At the PW91 level, a (110) slab of GaSb (gallium antimonide) (4.4 Å film) (remark: doubtful: it includes the strain energy of another functional's geometry) shows a surface energy of 0.39 J m-2.